{"formula": "SnZnCu₂O₄", "sg": "P4mm", "xc": "DFT-r2SCAN", "remark": "doubtful: it includes the strain energy of another functional's geometry", "formation energy [eV per atom]": -0.89}
{"formula": "Ga₃Al₂P₃Bi₂", "sg": "R3m", "xc": "WC", "remark": "doubtful: it includes the strain energy of another functional's geometry", "formation energy [eV per atom]": -0.09}
{"formula": "Hg₂AsBr", "sg": "P3m1", "xc": "optB88-vdW", "formation energy [eV per atom]": -0.16}
{"formula": "rock-salt HfN", "sg": "Fm-3m", "xc": "DFT (LDA)", "remark": "doubtful: it includes the strain energy of another functional's geometry", "formation energy [eV per atom]": -2.17, "lab value": "formation enthalpy -88.24 kcal/mol (cubic)"}
{"formula": "Nb3N2O3", "sg": "Cmc21", "xc": "MACE-MPA-0 (machine-learned potential)", "remark": "doubtful: it relaxed to a cell whose proportions differ from the given one's by over 8%", "formation energy [eV per atom]": -1.80}
{"formula": "Pb3ZrHf2O9", "sg": "P4mm", "xc": "DFT-PBE", "remark": "doubtful: it includes the strain energy of another functional's geometry", "formation energy [eV per atom]": -2.54}
{"formula": "Sr2PbNbO6", "sg": "P4/mmm", "xc": "DFT-PBEsol", "remark": "doubtful: it includes the strain energy of another functional's geometry", "formation energy [eV per atom]": -2.37}
{"formula": "AuCsO₂", "sg": "P6₃/mmc", "xc": "r2SCAN+D4", "remark": "doubtful: it includes the strain energy of another functional's geometry", "formation energy [eV per atom]": -0.47}